Calculated properties

1. Sc2ZrGaC (P4/mmm, no. 123): PET-OMat-S (machine-learned potential) volume 18.0 Å^3/atom